DFT results

1. (110) ZrAu2Ga surface (space group Fm-3m, No. 225), thickness t = 4.6 Å: r2SCAN+SOC density of states within about 0.2 eV of the Fermi level 0.730 states/eV per atom
2. (101) MgS surface (space group P4_2/mnm, No. 136), thickness t = 10.5 Å: PET-OMat-S (machine-learned potential) surface energy 0.6 J/m²